DFT results

Task: estimate the RPBE on rescaled rev-vdW-DF2 geometries result for atomic nitrogen occupying a subsurface interstice of nickel/silicon-terminated NiSi(010) (axes b < a < c, 1.7 N atoms/nm², most stable site 2.15 to 4.3 Å deep) (remark: the same calculation in rev-vdW-DF2 missed its lab check on pure metals; run without spin, though it may be magnetic).
Answer: N absorption energy E<sub>abs</sub> referenced to gas-phase NH<sub>3</sub> − 3/2 H<sub>2</sub> (negative values are exothermic) 2.88 eV and E − E(N on surface) 2.67 eV

Task: estimate the rev-vdW-DF2 result for oxygen interstitial in the subsurface region of Ir(100) (1.7 O atoms/nm², lowest-energy site within 2.15 Å below the surface) (remark: this method missed its lab check on pure metals; the real surface reconstructs, unlike this one).
Answer: ΔE<sub>abs</sub> of O vs. gas-phase H<sub>2</sub>O − H<sub>2</sub> (negative = exothermic) 3.64 eV and E − E(O on surface) 3.25 eV

Task: estimate the RPBE on rescaled rev-vdW-DF2 geometries result for subsurface interstitial Si under the Cu(100) surface (1.7 Si atoms/nm², most stable site 2.15 to 4.3 Å deep) (remark: the same calculation in rev-vdW-DF2 missed its lab check on pure metals; metastable, as a structure with a displaced host atom lies over 1 eV lower).
Answer: absorption energy (Si taken from solid Si, negative if exothermic) 2.21 eV and E − E(Si on surface) 2.09 eV

Task: estimate the rev-vdW-DF2 result for sulfur interstitial in the subsurface region of Pt(111) (2.1 S atoms/nm², lowest-energy site within 2.15 Å below the surface) (remark: this method missed its lab check on pure metals).
Answer: ΔE<sub>abs</sub> of S vs. gas-phase H<sub>2</sub>S − H<sub>2</sub> (negative = exothermic) 0.74 eV and E − E(S on surface) 2.83 eV

Q: What does BEEF-vdW on rescaled rev-vdW-DF2 geometries give for sub-surface interstitial B below Ni(111) in its ferromagnetic state (energetically most favourable site 2.15–4.3 Å into the slab, at 2.1 B atoms per square nanometre) (remark: the same calculation in rev-vdW-DF2 missed its lab check on pure metals)?
A: The B absorption energy E<sub>abs</sub> referenced to gas-phase BH<sub>3</sub> − 3/2 H<sub>2</sub> (negative values are exothermic) is -0.61 eV and the E − E(B on surface) is -0.36 eV.

Task: estimate the RPBE on rescaled rev-vdW-DF2 geometries result for boron interstitial in the subsurface region of Rh(110) (energetically most favourable site 2.15–4.3 Å into the slab, at 1.6 B atoms per square nanometre) (remark: the same calculation in rev-vdW-DF2 missed its lab check on pure metals).
Answer: B absorption energy E<sub>abs</sub> referenced to gas-phase BH<sub>3</sub> − 3/2 H<sub>2</sub> (negative values are exothermic) -1.00 eV and E − E(B on surface) 0.55 eV

Task: estimate the RPBE on rescaled rev-vdW-DF2 geometries result for oxygen interstitial in the subsurface region of Ru(10-11) (1.5 O atoms/nm², lowest-energy site within 2.15 Å below the surface) (remark: the same calculation in rev-vdW-DF2 missed its lab check on pure metals).
Answer: ΔE<sub>abs</sub> of O vs. gas-phase H<sub>2</sub>O − H<sub>2</sub> (negative = exothermic) 2.93 eV and E − E(O on surface) 3.22 eV

Task: estimate the rev-vdW-DF2 result for subsurface interstitial O under the Si/Ti-terminated C54-TiSi2(131) surface (axes a < b < c, 1.4 O atoms/nm², most stable site up to 2.15 Å deep) (remark: this method missed its lab check on pure metals; run without spin, though it may be magnetic).
Answer: ΔE<sub>abs</sub> of O vs. gas-phase H<sub>2</sub>O − H<sub>2</sub> (negative = exothermic) 0.11 eV and E − E(O on surface) 2.06 eV